DFT results

Crystal	Symmetry	Method	max. atomic moment [μB]	Magnetisation μ_0M [T]	Ferromagnetic stabilization energy relative to the lowest competing magnetic order [meV per magnetic atom]
LaCrTeO6	No. 163	HSE06	2.45	0.00	-4